Calculated properties

Task: estimate the DFT-r2SCAN result for Ca2AgSn [Fm-3m].
Answer: density 4.804 g/cc, average nearest-neighbor distance 3.253 Å, a 7.513 Å and average distance from the Sn site to its 8 nearest neighbors 3.253 Å

Task: estimate the DFT-r2SCAN result for Mg6Ga2N [Fm-3m].
Answer: density 3.151 g/cc, average nearest-neighbor distance 2.317 Å, a 8.577 Å and average distance from the Ga site to its 12 nearest neighbors 3.032 Å

Q: What does DFT-PBEsol give for rock-salt SnSe [Fm-3m] (+2.4% uniaxial strain along [110])?
A: The density is 6.196 g/cc, the average nearest-neighbor distance is 2.970 Å, the minimum distance from Se to its nearest neighbors is 2.970 Å, the longest Se–X distance (X = first-shell neighbor) is 2.987 Å and the strain averaged over the two transverse directions is -0.766 %.
Measurements on unstrained SnSe (Pnma) find a density of 6.18 g/cm³ (theoretical (fully dense) density).

Task: estimate the DFT-HSE06 result for KBaGaO3 [C2/m].
Answer: density 4.168 g/cc, average nearest-neighbor distance 2.054 Å, a 11.19 Å, unit-cell edge length b 6.302 Å, c-axis length 6.893 Å and interaxial angle β in the conventional cell 105.4 degrees

Task: estimate the DFT-r2SCAN result for Hg3Zn3Se3STe2 [Cm].
Answer: density 6.691 g/cc, average nearest-neighbor distance 2.512 Å, a 15.67 Å, unit-cell edge length b 4.269 Å, c-axis length 10.19 Å and interaxial angle β in the conventional cell 105.7 degrees

Task: estimate the DFT-r2SCAN result for AgZr3 [P-6m2].
Answer: density 7.222 g/cc, average nearest-neighbor distance 3.078 Å, a 3.180 Å, c-axis length 10.02 Å and average distance from the Ag site to its 12 nearest neighbors 3.116 Å

Task: estimate the DFT-r2SCAN result for GaAlAsBi [R3m].
Answer: density 5.791 g/cc, average nearest-neighbor distance 2.554 Å, a 4.252 Å, c-axis length 41.83 Å and average distance from the Bi site to its 4 nearest neighbors 2.683 Å

Task: estimate the DFT-r2SCAN result for ordered Mg0.25Cd0.25Zn0.5Te0.25S0.75 [Cm].
Answer: density 4.263 g/cc, average nearest-neighbor distance 2.436 Å, a 8.067 Å, unit-cell edge length b 8.152 Å, c-axis length 5.819 Å and interaxial angle β in the conventional cell 90.11 degrees